{"formula": "bare NiSi (010) substrate (Pnma axes, b < a, c)", "case": "surface Ni atom (bonded to H and 4 Si, and to C and B of the adsorbate; 0.2 Å above the adsorbate-free surface's top heavy atom) beside intact adsorbed BMe3, adsorbed at a surface density of 0.89 × 10¹⁴ per cm²", "xc": "r²SCAN ΔSCF on r²SCAN+rVV10 geometries", "remark": "its lab check passed, but had no case like this; the thin slab distorts; the surface is metastable, as it has a lower form; its calibration, in a metal, may not carry over", "E_B(Ni 2p3/2) (E_F = 0, calibrated to one experimental line) [eV]": 853.15}